Computed values

According to r2SCAN+DMFT at 600 K with a fixed double counting, C14 Laves phase Fe2Nb in P63/mmc, no. 194 (double counting: fixed, bands: r2scan, kelvin: 600) has a proportion of states on the magnetic ions at the poorer edge of the DMFT band gap, defined as 0 if the gap is absent or set by a broad band of 0.00 %.
According to LDA, hexagonal LiPtSb in P63/mmc, no. 194 has a crystallographic density Dx of 10.57 g/cm^3, an E_compound − E_competing phases of 35 meV/atom and a total density of states (TDOS) at EF of 0.31 per eV per atom.
At the r²SCAN level, Zr5Al3C2 in Pmmn shows a magnetic moment per atom of 0.0 Bohr magnetons per atom.
At the r²SCAN level, tetragonal Cr3LaSn in P4/nmm, no. 129 shows a crystallographic density Dx of 6.51 g/cm^3, an E_compound − E_competing phases of 172 meV/atom, an E_coh of 3.73 eV per atom and a total density of states (TDOS) at EF of 0.31 per eV per atom.
At the r2SCAN+rVV10 level, orthorhombic Ag2O6SbTa in Pmn21, no. 31 shows a cell volume per atom of 14 Å³ per atom.
At the r²SCAN level, monoclinic CN4V2 in C2/m, no. 12 shows a crystallographic density Dx of 3.63 g/cm^3, an E_compound − E_competing phases of 186 meV/atom and an E_coh of 5.75 eV per atom.
According to PET-MAD, harmonic, on a structure that the potential relaxed and DFT didn't, orthorhombic Ba2HfN5Re in Imma, no. 74 has a MLIP-predicted lowest ω_opt(Γ) (< 0 if imaginary) of 43 cm-1, a ML-potential frequency of the top Gamma-point phonon excluding the LO shift of 947 cm-1, a minimum phonon frequency over cell-doubling q-points with a machine-learned interatomic potential (negative values denote imaginary frequencies) of -22 cm-1, an imaginary soft-mode frequency from an ML potential (most negative value, 0 if none) of -22 cm-1 and a maximum phonon frequency (machine-learning potential) of 948 cm-1.
At the GLLB-SC level, tetragonal CdInLiTe4Zn in I-4, no. 82 shows a calculated GLLB-SC direct–fundamental gap difference of 0.00 eV.
At the r²SCAN level, monoclinic C4La2NiPt2Sc in P21/c, no. 14 shows an E_f of -0.6 eV per atom.
According to r2SCAN+rVV10, SnMo2Se5 in P-1 has a cell volume per atom of 23 Å³ per atom.
According to vdW-DF-cx, CdI2-type silicon disulfide has an E_exf per unit area of 20.0 meV/Å².
At the r²SCAN level, tetragonal RhTa2Zn in P4mm, no. 99 shows a magnetic moment per atom of 0.0 Bohr magnetons per atom.
At the r2SCAN+U level, monoclinic FeMo3O6 in Pc, no. 7 shows a bulk modulus K of 196 GPa.
At the r2SCAN+U level, monoclinic AlCrCuO4 in C2/c, no. 15 shows a crystallographic density Dx of 5.02 g/cm^3.
According to r²SCAN, monoclinic COZn4 in Pm, no. 6 has a cell volume per atom of 13 Å³ per atom.
At the r²SCAN level, tetragonal MnN4VZn3 in P-421m, no. 113 shows a magnetic moment per atom of 0.0 Bohr magnetons per atom.
According to r2SCAN+U, monoclinic CdCuO2 in P2/c, no. 13 has a bulk modulus K of 144 GPa.
According to r²SCAN, trigonal H13Sr2Th4 in P3m1, no. 156 has a magnetic moment per atom of 0.0 Bohr magnetons per atom.
At the rev-vdW-DF2 level, α-arsenic telluride in C2/m, no. 12 shows an E_f of 0.0 eV per atom. When it is measured, the formation enthalpy is -9 kcal/mol, or -0.0781 eV/atom (298 K).
According to r²SCAN, the (103) surface of NiRhAl2 in P4/mmm (no spin) has a specific surface energy of 2.1 J/m^2.
According to HSE06, orthorhombic B2CLiN in Pnma, no. 62 has a calculated minimum direct band gap of 2.83 eV.
At the r2SCAN+DMFT at 600 K with a fixed double counting level, trigonal Al4Cr4NbV3 in P-3m1, no. 164 (double counting: fixed, bands: r2scan, kelvin: 600) shows a proportion of states on the magnetic ions at the poorer edge of the DMFT band gap, defined as 0 if the gap is absent or set by a broad band of 0.00 %.
According to r2SCAN+U+rVV10, Ni4O3(OH)2 in P-3m1 has an E_f of -1.2 eV per atom.
According to r2SCAN+rVV10, monoclinic IrO5W in P21/c, no. 14 has a cell volume per atom of 11 Å³ per atom.